DFT results

## aminated monoclinic HfO2(001) with 3.8 × 10¹⁴ cm⁻² bridging NH2 and 3.8 × 10¹⁴ cm⁻² bridging OH, Mo atom (in ClMoO2; bonded to 2 O and Cl, and to N and O of the surface) of the adsorbed product of the step N-H* + MoO2Cl2 → N-MoO2Cl* + HCl, coverage 0.95 × 10¹⁴ cm⁻²
r2SCAN ΔSCF on r2SCAN+rVV10 geometries results
remark: not checked against measurements; the surface is metastable, as it has a lower form; the product may have lower forms; less sure for a transition metal in a compound
initial-state effect on the Mo 3d5/2 XPS shift from Mo bound to 2 O and 2 Cl in the free MoO2Cl2 molecule: -1.32 eV